WC predicts that ordered Ga0.8Al0.2As0.1P0.1Sb0.8 [Cm] (remark: doubtful: it includes the strain energy of another functional's geometry) has a ΔE_mix vs. R3m Ga4AlAsSb4 and R3m Ga4AlPSb4 of -0.443 meV/atom.